Calculated properties

Crystal; Case; Functional; Remark; ¹⁷O NMR quadrupolar coupling parameter C_Q [MHz]
a-InGaZnO4 cooled at a rate of 3 × 10¹² K/s; O atom (bonded to 3 In and 1 Ga at 1.92 to 2.28 Å), defect-free, quenched sample 8; r2SCAN with semicore states; "such values missed their lab check; a learned potential made the glass"; -1.67